Calculated properties

We ran r²SCAN+rVV10 on a shorted thin-film capacitor of wurtzite-structured Al0.67Sc0.33N(0001) with Ti-terminated TiN(111) as top and bottom electrodes (8 cation planes thick, ordered alloy with zigzag chains of the rarer cation, rock-salt TiN strained to fit the film, abrupt single-domain model, polarized from bottom to top, with one N vacancy in the layer of cation plane 7 from the bottom, one per 55 Å², neutral cell, planes counted from the interface that the polarization points away from) (remark: not checked against measurements; the electrode is strained by up to 5.6%) and found that its local cation–anion polar displacement normal to the interface at cation plane 1 is 0.61 Å, its local cation–anion polar displacement normal to the interface at cation plane 2 is 0.50 Å, its local cation–anion polar displacement normal to the interface at cation plane 3 is 0.51 Å, its local cation–anion polar displacement normal to the interface at cation plane 4 is 0.51 Å, its local cation–anion polar displacement normal to the interface at cation plane 5 is 0.51 Å and its local cation–anion polar displacement normal to the interface at cation plane 6 is 0.51 Å.